Computed values

Within PBEsol, Ca6Cu3Al19Sn2 (P1) (close pair) is found to have a shortest distance between the two Sn atoms of 2.952 Å.